DFT results

crystal & method & forward barrier E_a,fwd, referenced to the adsorbed reactant [eV] \\
\hline
CH2CHCH(CH2)O(ads) → CH2CHCHCH2(ads) + O(ads) on the Mo(110) surface & RPBE//rev-vdW-DF2 & 0.09 \\